Simulation summary

* boron monophosphide, O_P center in a sheet, 1/16 substitution: PBEsol (remark: doubtful) net spin moment of the cell 1 μB
* KLi4NbO5 (P-1), neutral Li-on-Nb antisite, 44-atom cell: PBEsol net spin moment of the cell 4 μB, largest spin moment on one atom 0.684 μB
* aluminium nitride, neutral Al_i center, 36-atom supercell: PBE (remark: doubtful: the moment doesn't fit the electron count, so bands are partly filled on this k-mesh) net spin moment of the cell 0.699 μB, largest spin moment on one atom 0.031 μB
* KNaCl2 (P4/mmm), Te_Cl center (next to 2 K and 4 Na), 1/16 substitution: r²SCAN net spin moment of the cell 0.998 μB, largest spin moment on one atom 0.475 μB
* YLa3O6 (Cm), N_O center (site 5 of 6), doped with 8.33% nitrogen: PBEsol net spin moment of the cell 1 μB
* Ga3InTe2Se2 (P3m1), Ge_Ga center (next to 1 Ga and 3 Se), 1/12 substitution: revPBE+D3(BJ) (remark: doubtful: the moment doesn't fit the electron count, so bands are partly filled on this k-mesh) net spin moment of the cell 0.751 μB, largest spin moment on one atom 0.115 μB
* Mg2SrAs2 (P-3m1), Sb_Mg center, biaxially strained by -3% in the ordered crystal's own (0001) plane, 1 out of 12: PBE (remark: doubtful: the moment doesn't fit the electron count, so bands are partly filled on this k-mesh) net spin moment of the cell 0.556 μB, largest spin moment on one atom 0.059 μB
* Zr2Ba3O7 (I4/mmm), neutral V_Ba center (9-fold site), 24-atom supercell: PBEsol net spin moment of the cell 2.001 μB, largest spin moment on one atom 0.265 μB
* chromium trichloride, Ti_Cr center in a sheet, 1/8 substitution: revPBE net spin moment of the cell 22 μB, largest spin moment on one atom 2.905 μB
* Sn3Si4 (R3m), Al_Sn center (site 4 of 6), doped with 16.7% aluminum: PBE (remark: doubtful) net spin moment of the cell 0.295 μB, largest spin moment on one atom 0.036 μB
* NbTaAl2N4O2 (P1), C_N center (site 2 of 4), doped with 25% carbon: PW91 net spin moment of the cell 1 μB, largest spin moment on one atom 0.325 μB
* Pb2STe (R-3m), As_Te center, doped with 14.3% arsenic: PBE (remark: doubtful) net spin moment of the cell 0.271 μB, largest spin moment on one atom 0.038 μB
* In2SeS, Br substituting for Se in a sheet, 1 in 9: r2SCAN+D3(BJ) (remark: doubtful) net spin moment of the cell 0.500 μB, largest spin moment on one atom 0.014 μB
* SiGe (P-3m1), neutral V_Si center (next to 3 Ge and 1 Si), biaxial ε_∥ = -1.2% on (0001), 32 atoms/cell: PBEsol (remark: doubtful) net spin moment of the cell 0.102 μB, largest spin moment on one atom 0.014 μB
* GaAlN2 (P3m1), neutral V_Ga center (site 1 of 2), 32-atom supercell: PBEsol (remark: doubtful: the moment doesn't fit the electron count, so bands are partly filled on this k-mesh) net spin moment of the cell 2.817 μB, largest spin moment on one atom 0.438 μB
* rubidium fluorosulfite (P21/m), H_O center, doped with 12.5% hydrogen: PBEsol net spin moment of the cell 1 μB, largest spin moment on one atom 0.189 μB